Task: estimate the r2SCAN+rVV10 result for Cl2OPu (Immm).
Answer: mh* (∥ a) 0.81 m_0, hole mass parallel to the c-axis 6.5 m_0 and mh* along b 33 m_0